{"formula": "rutile TiO2", "sg": "P42/mnm, tetragonal", "case": "pair made of an Al dopant on a Ti site and a F dopant on an O site (Al_Ti–F_O), charge -1, spin 1/2, about C1 symmetry, nucleus: Ti with 6 O at 1.88 to 2.06 Å, 2.89 Å from the atom with the most spin", "xc": "DD-PBE0 on HSE06 geometries", "remark": "hardly checked against measurements for such a metal; much of the isotropic part may be the PAW potential's error; the orbital term is left out, and may be large", "isotropic hyperfine parameter a for ⁴⁷Ti [MHz]": 2.42}